{"formula": "orthorhombic Ag2Cu3NiSn2", "sg": "Pmm2", "xc": "vdW-DF2", "electronic density of states near the Fermi level (within about 0.4 eV) [states/eV per atom]": 0.354}
{"formula": "rhombohedral Zr2Ti2VN5", "sg": "R-3m", "case": "neutral Ti vacancy, 40-atom host supercell", "xc": "r2SCAN", "average outward breathing displacement of the defect's nearest neighbours [angstrom]": 0.075, "largest atomic shift in the host crystal [angstrom]": 0.219}
{"formula": "tetragonal Cu2AlBS4", "sg": "I-4", "xc": "r2SCAN+rVV10", "calculated minimum direct band gap [eV]": 2.104}
{"formula": "VSn", "case": "(10-11) thin film, approx. thickness 8 Å, Pb instead of the outermost Sn", "xc": "PBEsol", "mean nearest-neighbor separation [angstrom]": 2.576, "thickness between the outermost atoms [angstrom]": 7.215, "first-neighbor distance from a substitutional site to the film's host atoms [angstrom]": 2.761}
{"formula": "orthorhombic SrNi2ZnF8", "sg": "Cmmm", "case": "(100) surface, thickness t = 10.2 Å", "xc": "r2SCAN", "calculated band-gap energy [eV]": 1.96}
{"formula": "YCuSi", "sg": "P4/nmm", "case": "Pb substituting for Si, 1 in 8", "xc": "r2SCAN", "a [angstrom]": 4.140, "c [angstrom]": 6.619, "average nearest-neighbor distance at the 4-coordinate dopant site [angstrom]": 2.756, "relative change in volume per atom [%]": 3.114}
{"formula": "trigonal In4GaAlP6", "sg": "P3m1", "case": "neutral P vacancy (site 2 of 6), 48-atom host supercell", "xc": "r2SCAN", "average outward breathing displacement of the defect's nearest neighbours [angstrom]": -0.238, "largest atomic shift in the host crystal [angstrom]": 0.482}
{"formula": "cubic V2MoCr", "sg": "Fm-3m", "case": "(110) surface, thickness t = 12.6 Å", "xc": "LDA", "electronic density of states near the Fermi level (within about 0.2 eV) [states/eV per atom]": 1.030}
{"formula": "Sc2ZnN", "sg": "Cmcm", "case": "(110) surface, 9.3 Å film", "xc": "r2SCAN", "mean nearest-neighbor separation [angstrom]": 2.251, "vertical distance between the film's topmost and bottommost nuclei [angstrom]": 8.047, "minimum atomic pair distance r_min [angstrom]": 2.055}
{"formula": "triclinic NbS2F2", "sg": "P-1", "case": "nanosheet, number of layers: 1", "xc": "HISS", "VBM depth below vacuum [eV]": 6.59}
{"formula": "hexagonal HfTiGe", "sg": "P-62m", "case": "(10-10) surface, thickness t = 18.2 Å", "xc": "r2SCAN", "vacuum work function [eV]": 3.85}
{"formula": "trigonal HgZn2STe2", "sg": "P3m1", "xc": "r2SCAN", "a [angstrom]": 4.256, "c [angstrom]": 10.58}